Calculated properties

## RuH₂(PF₃)₃* on Al-terminated RuAl(100)
rev-vdW-DF2 results
minimum adsorbate–surface Ru–Al distance: 2.69 angstrom
minimum adsorbate–surface H–Al distance: 1.86 angstrom
longest Ru-P bond length in the adsorbate: 2.25 angstrom
longest F-P bond length in the adsorbate: 1.61 angstrom
Ru–H bond length in the adsorbate: 1.76 angstrom